Calculated properties

I substituting for Te (site 1 of 2) in Y6ZnTe3S2 [C2/m] (1 in 9) was studied in DFT (r2SCAN), where its density of states within about 0.4 eV of the Fermi level equals 0.402 states/eV per atom.
orthorhombic PtCoNi6 [Pmm2] was studied in EAM (force field), where its volume equals 11 Å³ per atom.
Within DFT (PBEsol), Sr substituting for Y (6-fold site) in MgY2O4 [Imma] (1 in 8) is found to have a lattice constant a of 6.599 Å, a lattice constant b of 6.707 Å, a lattice constant c of 8.889 Å, a mean distance from the doped site to its 6 nearest neighbours of 2.405 Å and a change in volume per atom of 1.661 %.
The (100) surface of Cs2CuBrCl6 [I4/mmm] (15.0 Å film) was studied in DFT (PBEsol), where its calculated band gap equals 0.7 eV.
Within WC, the La_{Ti} defect in monoclinic TiGaF5 [C2/c] (1 in 4) (remark: doubtful: it includes the strain energy of another functional's geometry) is found to have a substitution energy of -2.5 eV.
hexagonal ScCuIn(10-10) surface [P-62m] (6.3 Å film) was studied in DFT (r2SCAN), where its density of states within about 0.2 eV of the Fermi level equals 0.828 states/eV per atom.
Within DFT (r2SCAN), orthorhombic Si3C2Ge(110) surface [Pmn21] (8.9 Å film) is found to have a surface energy of 1.8 J/m².
orthorhombic AlCoNiCu [Pmmm] was studied in HSE03 (remark: doubtful), where its volume equals 12 Å³ per atom.
orthorhombic HfTa5Mo6 [Immm] was studied in DFT (r2SCAN), where its energy of formation equals -0.1 eV per atom.
The (010) surface of PtNi2Ag3O6 [C2/m] (9.0 Å film) was studied in DFT (r2SCAN), where its density of states within about 0.2 eV of the Fermi level equals 0.415 states/eV per atom, its spin polarisation near the Fermi level equals 69.23 % and its largest spin moment on one atom equals 1.429 μB.
Within DFT (r2SCAN), the Re_{Sb} defect (next to 6 Se) in rhombohedral Sb2Se2Te [R3m] (7.14% Re) is found to have a net spin moment of the cell of 2 μB and a largest spin moment on one atom of 1.283 μB.
Within hybrid DFT (HSE06), the Br_{Se} defect in tetragonal Hf5Se4 [I4/m] (1 in 12) is found to have a substitution energy of 1.6 eV.
The Ag_{Zn} defect in hexagonal ZnSe (1 in 18) was studied in DFT (LDA) (remark: doubtful), where its net spin moment of the cell equals 0.000 μB and its largest spin moment on one atom equals 0.000 μB.
Within PET-MAD-S 1.6+D3(BJ) (machine-learned potential), monoclinic InAl3As3Sb(010) surface [Cm] (8.3 Å film) is found to have a surface energy of 0.8 J/m².
monoclinic Ru2Ir3Co2(100) surface [C2/m] (8.7 Å film) was studied in r2SCAN+rVV10, where its net moment equals 0.5 μB per atom.
The H_{i}^{0} defect in tetragonal HfTiAl2 [P4/mmm] (32-atom cell, from the pure elements) was studied in rMS-RPBEl (remark: doubtful: it includes the strain energy of another functional's geometry), where its defect formation energy equals 0.1 eV.
Within DFT (r2SCAN), tetragonal VW(101) surface [P4/nmm] (8.2 Å film) is found to have a work function of 4.2 eV.
orthorhombic GaAl2PSb2(100) surface [Imm2] (4.2 Å film) was studied in MS1 (remark: doubtful: it includes the strain energy of another functional's geometry), where its surface energy equals 0.5 J/m².
trigonal AgMnSe2 [P-3m1] was studied in r2SCAN+rVV10, where its calculated band gap equals 0.0 eV.
Within DFT (PBEsol), KGeF2I [P21/m] is found to have a mean distance from I to its nearest neighbour of 2.960 Å.
monoclinic Ag5Cd [C2/m] was studied in DFT (r2SCAN), where its density of states within about 0.4 eV of the Fermi level equals 0.269 states/eV per atom.
Within SCAN+rVV10, tetragonal Sc2HfRu3 [P4/mmm] (remark: doubtful: it includes the strain energy of another functional's geometry) is found to have an energy of formation of -0.8 eV per atom.
The Br_{Se} defect in pyrite-type MgSe2 (1 in 16) was studied in HSE06@PBE, where its calculated widest gap near the Fermi level equals 1.385 eV, its calculated gap between filled and empty levels equals 1.385 eV, its net spin moment of the cell equals 1 μB and its largest spin moment on one atom equals 0.297 μB.
Within DFT (PBEsol), the Si_{Sn} defect in monoclinic CaLa2CSn [P2/m] (1 in 6) is found to have a density of states within about 0.4 eV of the Fermi level of 0.370 states/eV per atom.